Computed values

VSi3C4 (space group Cm) by MACE-MPA-0 (machine-learned potential) => formation energy -0.08 eV atom⁻¹
InGa4N3Sb2 (space group R3m, no. 160) by HSE06 => formation energy 0.03 eV atom⁻¹
V6WO12 (space group R-3) by PBEsol => formation energy -2.23 eV atom⁻¹
LiFeSeS (space group I212121) by AM05 (remark: not the ground state; doubtful) => formation energy -0.49 eV atom⁻¹